DFT results

r2SCAN on HSE06 geometries predicts that vanadium incorporated on the Si sublattice next to a Si-on-C antisite defect in 4H-SiC (4H polytype, charge -1, spin 1, on the quasi-cubic site of C and the quasi-cubic site of Si, about C3v symmetry, nucleus: Si with 4 C at 1.84 to 1.89 Å, 3.18 Å from the atom with the most spin, mean of 6 alike) has a Voronoi spin population of the atom of 0.008 electrons.